We ran GGA-PBE on B2 RuTi (at 2.5 GPa) and found that its density of states within about 0.2 eV of the Fermi level is 0.257 states/eV per atom and its mean Fermi velocity is 7.383 10⁵ m/s.

We ran r²SCAN on CdPdMgLi [#216] and found that its energy of formation is -0.46 eV/atom.

We ran LAK on Zr₂NbO₆ [#164] (+3.6% biaxial strain in the (0001) plane, other dimensions held) (remark: doubtful: the average over energy may be far from the value at the Fermi level itself, and can even change the other way) and found that its density of states within about 0.2 eV of the Fermi level is 0.747 states/eV per atom.

When a sheet of TaSnSe2S2 is calculated with GGA-PBEsol, the energy of formation is -0.48 eV/atom.

We ran r²SCAN on Co₂Fe₂N [#123] (+1.6% biaxial strain in the (001) plane) and found that its net moment is 1.78 μB/atom.

When MnFePtNi9 [Amm2] is calculated with GGA-PBEsol, the volume is 11.1 Å³/atom.

We ran GGA-PBE on SnSi₃ [#160] (on the lattice of GeSi3) and found that its lowest optical phonon at the zone centre (negative if imaginary) is 49.26 cm⁻¹.

When NbW₂GeSi₅ [#107] is calculated with GGA-PBE, the density of states within about 0.2 eV of the Fermi level is 0.214 states/eV per atom.

We ran GLLB-SC on Ti₂SrBaO₆ [#225] (remark: doubtful) and found that its hole mass (harmonic mean over directions) is 1.056 m_e.

When alpha-Li₃N (+1.5% biaxial strain in the (10-10) plane) is calculated with GGA-PBEsol (remark: doubtful), the mean electronic relative permittivity is 6.006.

We ran LDA on TlSe-type GaInSe₂ (remark: doubtful: it includes the strain energy of another functional's geometry) and found that its energy relative to the Cm structure is 46.03 meV/atom.

We ran PET-OMat-S (machine-learned potential) on In₃GaO₆ [#6] (+3% uniaxial strain along [100]) and found that its volume is 13.1 Å³/atom.